PBEsol gives the (110) surface of diamond (C) (5.0 Å film, hydrogen-capped) an electron affinity of 1.16 eV.
HSE06@PBE gives the (111) SnF₂ surface (Fm3̄m) (16.7 Å film) an electron affinity of 2.21 eV.
PBEsol gives the (001) ZnSrO₂ surface (Pnma) (11.3 Å film) an electron affinity of 3.53 eV.
PW91 predicts that the (010) surface of Mg2ZnSi3N6 (Cm) (13.8 Å film) has an electron affinity of 3.38 eV.